Calculated properties

rev-vdW-DF2 run on CCHCHO adsorbed on the Ru (0001) facet finished: closest C(ads)–Ru(surf) contact = 1.99 Å, closest O(ads)–Ru(surf) contact = 2.09 Å, longest C–C bond in the adsorbed species = 1.44 Å, d_max(C-H) within the adsorbate = 1.11 Å, C-O bond length of the adsorbed species = 1.27 Å